Computed values

At the DD-RSH-CAM level, interstitial Cu in ferroelectric LiTaO3 [R3c] (remark: this charge state isn't settled) shows a r_min(Cu–O), charge state q = +5 of 1.95 angstrom, a r_min(Cu–O), charge state q = +3 of 1.97 angstrom, a r_min(Cu–O), charge state q = +2 of 1.98 angstrom, a r_min(Cu–O), charge state q = +1 of 2.03 angstrom and a r_min(Cu–O), charge state q = 0 of 2.03 angstrom.